First-principles data

silicon-I, substitutional Tl impurity, charge 0, spin 1/2, about C3v symmetry, nucleus: Si with 3 Si at 2.33 Å and 1 Tl at 2.64 Å, with the most spin
functional: HSE06 hybrid DFT
remark: probably depends on the cell's size; the isotropic part lacks core polarization
²⁹Si HFC A_xx (principal value of smallest magnitude): -10.5 MHz
median-magnitude eigenvalue of A(²⁹Si): -10.5 MHz
²⁹Si principal hyperfine coupling constant of largest magnitude: -94.1 MHz